DFT results

| compound | symmetry | functional | result |
|---|---|---|---|
| AlAuCe | Pnma | r2SCAN | elastic constant C11 129 GPa; elastic constant C12 44.0 GPa; elastic constant C13 63.5 GPa; elastic constant C22 132 GPa; elastic constant C23 61.6 GPa; elastic constant C33 91.9 GPa |
| C12H24Br2CaN6O7 | C2 | r²SCAN+rVV10 | effective hole mass parallel to b 1.4 m0 |
| C14H10ClNO6 | P-1 | r²SCAN+rVV10 | nitrogen 2p occupation number per atom 3.8; band center ε_2p − E_VBM of occupied N states -6.85 eV; chlorine 3p occupation number per atom 5.1; band center ε_3p − E_VBM of occupied Cl states -3.21 eV |
| Ba6N3IBr2 | P-3m1 | r²SCAN+rVV10 | computed bandgap 1.2 eV |